Calculated properties

PBE run on ordered Ba₀.₅Sr₀.₅TiO₃ (P4/mmm) finished: atomic volume = 12.8 Å^3/atom
MACE-MPA-0 (machine-learned potential) run on Al1 As3 Ga2 (Imm2) finished: atomic volume = 23.5 Å^3/atom